First-principles data

| Compound | Space group | System | Method | Remark | Result |
|---|---|---|---|---|---|
| FeCrAs | P4/nmm | (001)-oriented surface, thickness t = 11.7 Å | DFT-PBEsol | doubtful | mean distance to the nearest neighbour 2.416 Å; distance between the film's outermost nuclei 9.320 Å; shortest distance between two atoms 2.387 Å |
| Co | Fm-3m | (111)-oriented surface, thickness t = 4.0 Å | DFT-PBEsol | - | mean distance to the nearest neighbour 2.358 Å; distance between the film's outermost nuclei 1.888 Å; shortest distance between two atoms 2.358 Å |
| HfTaNbC3 | Imm2 | (010) surface, 11.2 Å film | DFT-r2SCAN | - | mean distance to the nearest neighbour 2.191 Å; distance between the film's outermost nuclei 9.108 Å; shortest distance between two atoms 2.082 Å |
| Au2S3 | Fdd2 | (010) surface, 10.8 Å film | DFT-PBE | - | mean distance to the nearest neighbour 2.351 Å; distance between the film's outermost nuclei 10.36 Å; shortest distance between two atoms 2.224 Å |
| WMo3SeTe7 | Pm | sheet, 2 layers | PBE+D3(BJ) | - | mean distance to the nearest neighbour 2.703 Å; height between the outermost atoms 23.85 Å; mean spacing of the layers 13.26 Å |
| Ni3Hf | P63/mmc | (0001)-oriented surface, thickness t = 10.7 Å | DFT-PBE | - | mean distance to the nearest neighbour 2.545 Å; distance between the film's outermost nuclei 8.476 Å; shortest distance between two atoms 2.474 Å |
| Cd2HgF6 | Immm | (100) surface, 5.8 Å film | DFT-PBEsol | - | mean distance to the nearest neighbour 2.296 Å; distance between the film's outermost nuclei 3.898 Å; shortest distance between two atoms 2.266 Å |
| AuCo2Mn | Pmm2 | (110)-oriented surface, thickness t = 4.3 Å | DFT-PBE | - | mean distance to the nearest neighbour 2.419 Å; distance between the film's outermost nuclei 2.280 Å; shortest distance between two atoms 2.243 Å |
| VNbC | P21/m | (010)-oriented surface, thickness t = 7.5 Å | DFT-PBEsol | - | mean distance to the nearest neighbour 2.021 Å; distance between the film's outermost nuclei 5.964 Å; shortest distance between two atoms 1.959 Å |
| antifluorite Rb2Se | Fm-3m | (110)-oriented surface, thickness t = 17.2 Å | DFT-r2SCAN | - | mean distance to the nearest neighbour 3.428 Å; distance between the film's outermost nuclei 14.21 Å; shortest distance between two atoms 3.386 Å |
| ZrSeTe | P3m1 | 2D sheet, thickness of 3 layers | PBE+D3(BJ) | - | mean distance to the nearest neighbour 2.752 Å; height between the outermost atoms 16.14 Å; mean spacing of the layers 6.355 Å |
| alpha-GeTe | R3m | (11-20)-oriented surface, thickness t = 6.2 Å | DFT-PBEsol | - | mean distance to the nearest neighbour 2.670 Å; distance between the film's outermost nuclei 4.036 Å; shortest distance between two atoms 2.564 Å |